{"formula": "ordered GeS0.5Se0.5", "case": "neutral Ge monovacancy (next to 1 S and 2 Se) in a sheet, simulation box of 32 atoms", "xc": "PBE", "thickness between the outermost atoms [Å]": 2.702, "average outward movement of the atoms coordinating the defect site [Å]": 0.181, "maximum atomic displacement in the host lattice [Å]": 0.280}
{"formula": "PSi", "case": "neutral Si-on-P antisite (site 3 of 3) in a sheet, simulation box of 36 atoms", "xc": "r2SCAN", "thickness between the outermost atoms [Å]": 4.673, "average outward movement of the atoms coordinating the defect site [Å]": 0.060, "maximum atomic displacement in the host lattice [Å]": 0.120}
{"formula": "S2Se2VW", "case": "Fe replacing W in a sheet, 25% Fe doping", "xc": "PBEsol", "remark": "doubtful", "thickness between the outermost atoms [Å]": 3.176, "mean distance between the dopant and its 6 nearest neighbours [Å]": 2.323, "relative change in area per atom [%]": -1.783}
{"formula": "ordered W0.5Mo0.5S2", "case": "In replacing Mo in a sheet, 25% In-doped, at an in-plane biaxial strain of +1%", "xc": "PBEsol", "thickness between the outermost atoms [Å]": 3.191, "mean distance between the dopant and its 6 nearest neighbours [Å]": 2.571, "relative change in area per atom [%]": 0.000}
{"formula": "CrSiTe3", "case": "neutral Si-on-Cr antisite in a sheet, simulation box of 30 atoms", "xc": "PBE", "thickness between the outermost atoms [Å]": 3.478, "average outward movement of the atoms coordinating the defect site [Å]": 0.053, "maximum atomic displacement in the host lattice [Å]": 0.058}
{"formula": "SbScSeTe2", "case": "neutral Te monovacancy (next to 3 Sc) in a sheet, simulation box of 35 atoms", "xc": "PBEsol", "thickness between the outermost atoms [Å]": 6.921, "average outward movement of the atoms coordinating the defect site [Å]": 0.281, "maximum atomic displacement in the host lattice [Å]": 0.287}
{"formula": "InGaSe2", "case": "neutral In-on-Ga antisite in a sheet, 32-atom cell", "xc": "PBE", "thickness between the outermost atoms [Å]": 5.310, "average outward movement of the atoms coordinating the defect site [Å]": 0.155, "maximum atomic displacement in the host lattice [Å]": 0.166}
{"formula": "MoS2", "case": "Re replacing Mo in a sheet, 8.33% Re doping", "xc": "PBEsol", "thickness between the outermost atoms [Å]": 3.107, "mean distance between the dopant and its 6 nearest neighbours [Å]": 2.369, "relative change in area per atom [%]": 0.819}
{"formula": "Hf2Te3S3", "case": "neutral Hf vacancy (site 1 of 2) in a sheet, 32-atom cell", "xc": "PBE", "thickness between the outermost atoms [Å]": 7.076, "average outward movement of the atoms coordinating the defect site [Å]": 0.030, "maximum atomic displacement in the host lattice [Å]": 0.482}
{"formula": "GaSe", "case": "neutral Ga-on-Se antisite in a sheet, simulation box of 36 atoms", "xc": "r2SCAN", "thickness between the outermost atoms [Å]": 4.835, "average outward movement of the atoms coordinating the defect site [Å]": 0.152, "maximum atomic displacement in the host lattice [Å]": 0.181}
{"formula": "PbSi3C3Sn", "case": "P substituting for C (site 1 of 3) in a sheet, 8.33% P", "xc": "PBE", "thickness between the outermost atoms [Å]": 11.12, "mean distance between the dopant and its 4 nearest neighbours [Å]": 2.178, "relative change in area per atom [%]": 2.376}
{"formula": "ordered Sb2S1.5Te1.5", "case": "neutral Sb-on-S antisite (6-fold site) in a sheet, simulation box of 20 atoms", "xc": "PBE", "thickness between the outermost atoms [Å]": 7.606, "average outward movement of the atoms coordinating the defect site [Å]": 0.082, "maximum atomic displacement in the host lattice [Å]": 0.209}
{"formula": "Bi2InS2SbTe4", "case": "neutral Bi-on-Te antisite (site 4 of 4) in a sheet, simulation box of 20 atoms", "xc": "r2SCAN", "thickness between the outermost atoms [Å]": 7.078, "average outward movement of the atoms coordinating the defect site [Å]": -0.044, "maximum atomic displacement in the host lattice [Å]": 0.073}
{"formula": "MoNbReS6", "case": "neutral S monovacancy (next to 1 Mo and 2 Re) in a sheet, simulation box of 27 atoms", "xc": "r2SCAN", "thickness between the outermost atoms [Å]": 3.213, "average outward movement of the atoms coordinating the defect site [Å]": -0.013, "maximum atomic displacement in the host lattice [Å]": 0.089}
{"formula": "HNi", "case": "(001)-oriented film, ~11 Å thick, outermost Ni replaced by V", "xc": "PBEsol", "thickness between the outermost atoms [Å]": 10.81, "nearest-neighbour separation between a substitutional atom and the host film [Å]": 1.963}
{"formula": "LiNbO3", "case": "(0001) film, about 9 Å thick, with H for the outermost Li", "xc": "LDA", "thickness between the outermost atoms [Å]": 6.597, "nearest-neighbour separation between a substitutional atom and the host film [Å]": 1.571}